Simulation summary

- HfO2 in Pca21, W on Hf's site, charge -1, spin 3/2, about C1 symmetry, nucleus: W with 6 O at 2.07 to 2.23 Å, part of the defect and with the most spin: DD-PBE0 on HSE06 geometries (remark: transition-metal guests' couplings missed their lab check; much of the isotropic part may be the PAW potential's error; the PAW potential made test molecules' isotropic parts too large; the electron may be partly the host's own; the orbital term is left out, and may be large; the isotropic part lacks core polarization) ¹⁸³W Fermi contact coupling a_iso -166 MHz
- amorphous In-Ga oxide (In:Ga = 2:1), In atom (bonded to 5 O; to 6 O without the defect; 3.92 Å from the defect) at interstitial H (charge -1; as H on metal; nearest metals Ga at 1.6 Å, In at 2.1 Å, In at 2.6 Å, In at 3.2 Å and In at 3.5 Å): DFT (r2SCAN) (remark: such values missed their lab check, which had only other elements; a learned potential made the glass; usually not the lowest form at this charge) nuclear quadrupole interaction constant C_Q(¹¹⁵In) 300 MHz, asymmetry parameter η of the electric field gradient tensor 0.77
- a-SiO₂ terminated by OSi(CH3)3 (2.1 nm⁻²) and OH (2.1 nm⁻²), O atom (in C5H8O2; bonded to C, and to Si of the surface; accepting an H bond from O) of reacted acetylacetone (enol) (turned into C6H11O2 (with CH3 from the slab, on Si)), coverage = 0.69/nm2: r2SCAN+rVV10 (remark: one small patch, and a learned potential made the glass; the surface is metastable, as it has a lower form; other products may be lower) oxygen–carbon bond length 1.46 angstrom, adsorbate–substrate bond distance d(O–Si) 1.65 angstrom, accepted H-bond length (H···acceptor, O donor) 1.82 angstrom, Δz above the uppermost heavy atom of the adsorbate-free surface -0.3 angstrom
- amorphous InGaZnO₄ surface with 6.9 OH groups per nm², band of the O-H stretch of hydrogen-bonded OH bonded to Si (one mode per cell) at the reacting site after the step O-Si(SiCl3)Cl2* + H2O → O-Si(SiCl3)Cl(OH)* + HCl (earlier: Si2Cl6 binds at O-H and loses Cl as HCl; SiCl3 = trichlorosilyl), 1.2 nm² per periodic cell: rev-vdW-DF2 (remark: one small patch, and a learned potential made the glass; the product may have lower forms) average length of the stretching bonds 1.008 angstrom